When RuCuP (ruthenium copper phosphide) [F-43m] (on the lattice of RuPdP) is calculated with BLYP, the lowest zone-center optical phonon frequency (negative if imaginary) is 163.5 1/cm.

We ran DFT-LDA on Ga5PAs4 [I-4m2] and found that its computed minimum vertical band gap is 0.461 eV. Experimentally, GaP0.2As0.8 (alloy, F-43m) has a band gap of 1.67 eV (polycrystal, 1e+17 carriers per cm³, 300 K, direct, electroreflectance).

When Fr2AsOCl4F [I4mm] (-0.8% uniaxial strain along [001]) is calculated with r2SCAN+SOC, the V/N is 29.5 Å³ per atom.

We ran HSE12 on intermetallic Pd3Zn [Pm-3m] (+1.5% biaxial strain in the (001) plane) (remark: without LO-TO splitting) and found that its maximum zone-center phonon frequency (no LO-TO splitting) is 224 1/cm.

When intermetallic Rb2Pt [Fm-3m] is calculated with WC, the average electron effective mass is 0.59 mₑ.

We ran LAK on intermetallic Hf2ZrTi3Al6 [C2/m] and found that its average DOS within approximately ±0.4 eV of the Fermi level is 0.721 states/eV per atom.

We ran r2SCAN meta-GGA on CaMgPO4F [C2/c] (+3.38% shear strain between [100] and [010]) (remark: without LO-TO splitting) and found that its maximum zone-center phonon frequency (no LO-TO splitting) is 1066 1/cm.

When Au2CdSnTe4 (gold cadmium tin telluride) [I-42m] is calculated with HSE06 hybrid DFT, the average DOS within approximately ±0.2 eV of the Fermi level is 0.020 states/eV per atom.

We ran r2SCAN meta-GGA on NbB2 (niobium boride) [R-3m] and found that its C13 is 106.2 GPa, its C33 is 686.4 GPa, its C44 is 179.0 GPa, its polycrystalline Poisson's ratio ν (Hill average) is 0.235, its polycrystalline longitudinal elastic wave velocity v_l is 8.610 km s⁻¹ and its polycrystalline transverse sound velocity is 5.065 km s⁻¹.

When ordered Sc0.5Al0.5N [P3m1] (at 7.5 GPa) is calculated with evGW0@r2SCAN, the computed minimum vertical band gap is 4.989 eV.

We ran HSE06 hybrid DFT on BeCN2 [I-4m2] and found that its computed minimum vertical band gap is 5.502 eV.

We ran DFT (PBEsol) on A15 Nb3Rh and found that its average DOS within approximately ±0.4 eV of the Fermi level is 0.908 states/eV per atom, its VRH shear modulus G is 92.40 GPa, its E_VRH is 243.2 GPa, its C11 is 407.9 GPa, its C12 is 126.4 GPa and its C44 is 69.27 GPa.

When AlBP2 [P3m1] (+0.5% uniaxial strain along [1-100]) is calculated with PBE0-1/3, the computed minimum vertical band gap is 3.276 eV.

When TaNbPd2 [P4/mmm] is calculated with r2SCAN meta-GGA, the average DOS within approximately ±0.4 eV of the Fermi level is 0.701 states/eV per atom, the maximum phonon frequency at Γ (simulation cell) is 229.2 1/cm and the E_mix (ref. NbPd and TaPd, both P4/mmm) is -2.642 meV atom⁻¹.

We ran HSE06 hybrid DFT on intermetallic Hf2RhNi [P4/mmm] and found that its V/N is 16.6 Å³ per atom.

When intermetallic CaAlGa3 [I-4m2] is calculated with vdW-DF3-opt1 (remark: doubtful: it includes the strain energy of another functional's geometry), the formation energy is -0.39 eV/atom.